We ran r2SCAN on a Ga atom (with a share of the trapped electrons; neighbours O at 1.88, 1.92 and 1.94 Å; nearest metal In at 2.62 Å; 2.08 Å from the defect) at an O vacancy holding one H (charge -1; as H on metal; the missing O was bonded to 2 In, 1 Ga and 1 Zn; nearest metals Ga at 2.1 Å, In at 2.1 Å, Zn at 2.4 Å, In at 2.5 Å and In at 3.6 Å) in amorphous In-Ga-Zn-O (In:Ga:Zn = 3:2:1) (remark: such values missed their lab check; a learned potential made the glass; metals trap two of the electrons, and in HSE06 such forms are almost never as stable as charge +1; includes a lasting rearrangement of the glass) and found that its ⁷¹Ga C_Q is 46.0 MHz and its quadrupolar asymmetry parameter ηQ is 0.30.
When a Si atom (bonded to 4 O at 1.60 to 1.63 Å; 2.5 Å into the amorphous SiO2 from the SiO2/Hf0.5Zr0.5O2 interface nearest the channel's upper face) in a stack of Hf0.5Zr0.5O2/SiO2 (IL)/Si(001) is calculated with HSE06 ΔSCF (remark: atoms' shifts narrowly missed their lab check; one small model of the interface; the frozen core made Si's shifts 12% too large in test molecules; includes this model's interface dipole), the Si 2p CLS vs. mean BE inside the Si is 3.58 eV.
When the gas-phase ion-pair formation e⁻ + SiCl2(PMe3) → SiCl2⁻ + PMe3⁺ + e⁻ is calculated with CCSD(T)//ωB97X-D3(BJ) (remark: not checked against measurements), the reaction threshold energy from thermochemistry at 0 K is 7.74 eV.
When the reaction Ru(CH2CHCH2)2(cod)(g) + 6 HCHO(g) → Ru(s) + 7 C2H2(g) + 6 CO(g) + 10 H2(g) (cod: 1,5-cyclooctadiene) is calculated with optB88-vdW//rev-vdW-DF2 (remark: this method missed its lab check, putting depositions too far uphill), the reaction energy without zero-point or thermal corrections is 18.72 eV, the reaction free energy at 200 °C with each gas at 1 bar is 4.99 eV, the reaction free energy at 300 °C with each gas at 1 bar is 2.65 eV and the reaction free energy at 400 °C with each gas at 1 bar is 0.29 eV.
When the reaction Sr* + 2 F* + Si(CH3)3(OCH3)(g) → Sr vacancy + SrF(OCH3)(g) + SiF(CH3)3(g) at a top Sr atom (originally bonded to 7 F) on SrF2(111) (1.29 nm² cell) is calculated with RPBE//r2SCAN+rVV10 (remark: r2SCAN+rVV10 missed its lab check on which materials etch), the overall ΔE per removed atom is 5.17 eV.
When a C atom (bonded to H, 2 C and Ru; one of 4 alike) of intact adsorbed RuCp2 on clean C54-TiSi2(001) slab (coverage 0.64 × 10¹⁴ cm⁻²) is calculated with RPBE ΔSCF on r2SCAN+rVV10 geometries (remark: not checked against measurements; the thin slab distorts; the surface is metastable, as it has a lower form; partly dissociated, with a bond stretched by over 18%), the C 1s XPS chemical shift vs. C bonded to H, 2 C and Ru in RuCp2 vapor with the work function of the adsorbate-free surface added is -1.54 eV.
We ran LDA on Nb- and N-doped o-Hf0.5Zr0.5O2 (Pca2₁), Nb on 12.5% of cation sites and N on 6.25% of anion sites (no applied stress, one quasirandom Hf14Zr14Nb4O60N4 supercell, lowest-energy route found for polarity inversion of 32 f.u., path unconstrained) (remark: not checked against measurements) and found that its activation barrier for ferroelectric switching is 49.4 meV per formula unit.
We ran rev-vdW-DF2 on the band of the rock of CH3 bonded to Si (the highest in wavenumber of 3 such; 3 modes per cell) at the reacting site after the step N-H* + SiMe3(NMe2) → N-SiMe3* + HNMe2 on NH2/H-terminated Si(100)-(2×1) (one of each per dimer, all NH2 on the same side of the dimer row) (cell covering 1.2 square nanometres) (remark: the product may have lower forms) and found that its ω_harm (intensity-weighted mean) is 830 cm⁻¹.
We ran ωB97M-V without VV10//ωB97X-D3(BJ) on gaseous MoCpCl(CO)2 (name: dicarbonylchloro(cyclopentadienyl)molybdenum) (remark: a ground state's spin is unsure) and found that its permanent dipole moment (PDM) is 4.99 D.
We ran r2SCAN+rVV10 on Fe lattice-matched in-plane to an Ag(100) substrate (3 ML) and found that its work function (WF) is 3.80 eV, its shortest adlayer–Ag(substrate) interatomic distance, first adlayer is 2.74 angstrom, its Bader charge per atom in the first layer is 0.25 e, its layer-resolved Hirshfeld spin moment per atom of the top layer, absolute value is 3.23 μ_B and its Ed − EF of the surface layer is -1.64 eV.
We ran ωB97M-V//ωB97X-D3(BJ) on the gas-phase dissociation VO(NH2)2⁺ → V(NH2)2 + O⁺ (remark: not checked against measurements; unsure, as CCSD(T) disagrees) and found that its 0 K dissociation energy is 12.15 eV.
We ran rev-vdW-DF2 on an adsorbed layer of SiH3 on Si-terminated Mo3Si(110) (1.35 nm² of surface per periodic cell) (remark: at best metastable in rev-vdW-DF2) and found that its work function of the adsorbate-covered surface at 8.9 per nm² is 4.69 eV and its mean net charge per adsorbate from Bader analysis, coverage 8.9 per nm² is -0.11 e.
We ran rev-vdW-DF2 on Ti on Se's site in free-standing monolayer 2H-MoSe2 (remark: its spin or shape changed in this method; such values missed their lab check) and found that its (0/-) thermodynamic transition level above the valence band edge is 1.73 eV, its (0/-) thermodynamic transition level below the conduction band edge is -0.23 eV and its defect level ε(0/-1) with respect to the vacuum level is -3.81 eV.
When the electron-induced heterolytic cleavage Ni(O)H → NiH⁺ + O⁻ in the gas phase is calculated with PBE0-D3(BJ)//ωB97X-D3(BJ) (remark: not checked against measurements; a ground state's spin is unsure), the reaction threshold energy from thermochemistry at 0 K is 10.12 eV.
We ran harmonic transition-state theory on r2SCAN+rVV10//rev-vdW-DF2 on the reaction CoCl* + H* → Co* + HCl* on Si-terminated CoSi2(111) precovered with 8.1 Cl per nm² (1.12 nm² of surface per periodic cell) (remark: the same calculation in rev-vdW-DF2 missed its lab check on clean surfaces' barriers; the layer rearranges into a higher form than its reference, and a lower one may exist; the surface itself rearranges; only an estimate, as no saddle converged; may be too fast, as any rise to the separated fragments isn't counted) and found that its log10 of the forward rate constant in s⁻¹ at 200 °C, per site at unit coverages is -5.0, its log10 of the forward rate constant in s⁻¹ at 300 °C, per site at unit coverages is -1.8 and its log10 of the forward rate constant in s⁻¹ at 400 °C, per site at unit coverages is 0.5.
We ran r2SCAN on substitutional Ga solute on the In site at the (0001) growth fault (I1) in indium nitride [P63mc] (charge state 0) and found that its Bader charge of Ga at the site nearest the fault plane is 1.64 e, its nearest-neighbor distance of Ga on the site nearest the fault plane is 1.992 angstrom, its gallium Bader net charge away from the fault (bulk-like site) is 1.64 e, its nearest-neighbor distance of Ga far from the fault is 1.991 angstrom and its relaxation volume Ω_rel in the bulk-like region distant from the fault is -9.5 Å³.